* hexagonal Ta$_{4}$SnC$_{2}$P(11$\bar{2}$0) surface (P$\bar{6}$m2), 4.9 Å film: PBEsol surface energy 2.52 J m⁻²
* cubic RhNiAl$_{2}$(1 1 0) surface (Fm$\bar{3}$m), 16.6 Å film: HSE03+SOC calculated band gap E$_{g}$ 0.00 eV
* D024 TiPt3 (P63/mmc), Mg substituting for Ti (site 2 of 2), 1 in 12: TM near-Fermi-level density of states (DOS, window half-width ≈ 0.4 eV) 0.475 states/eV per atom
* cubic Cu$_{6}$SnO$_{8}$ (Fm$\bar{3}$m), neutral tin self-interstitial (Sn$_{i}$), 30-atom cell, from the pure elements: PET-OMAD-S (machine-learned potential) ΔE$_{f}$ 0.84 eV
* ScNi2Sb (Fm-3m): PBEsol volume 14.7 Å^3/atom
* orthorhombic Ti$_{4}$Al$_{3}$ (Cmmm): r2SCAN volume 16.2 Å^3/atom
* monoclinic ScSb$_{3}$Se$_{4}$S$_{2}$ (Pm): r²SCAN+D3(BJ) harmonic average of the effective mass of holes over crystal directions 0.385 m_0
* tetragonal BaPd$_{2}$GaSb(1 0 0) surface (P4/nmm), 6.9 Å film: LDA work function φ 3.36 eV
* monoclinic Pt$_{2}$AgIrCu$_{4}$Al$_{12}$ (Cm): PBEsol ΔH$_{f}$ -0.46 eV/atom
* TaRu5Si4 (P4/mmm), (110) surface, 8.2 Å film: HISS near-Fermi-level density of states (DOS, window half-width ≈ 0.2 eV) 0.246 states/eV per atom
* monoclinic Ag$_{2}$HgGeSSe$_{3}$(0 1 0) surface (Cm), 8.3 Å film: r²SCAN+SOC (remark: doubtful: it includes the strain energy of another functional's geometry) surface energy 0.30 J m⁻²
* orthorhombic Ti$_{2}$VSi$_{6}$(0 0 1) surface (C222), 6.5 Å film: r2SCAN average nearest-neighbour interatomic distance 2.517 angstrom, extent of the slab's atomic coordinates along the surface normal 4.377 angstrom, shortest interatomic distance 2.490 angstrom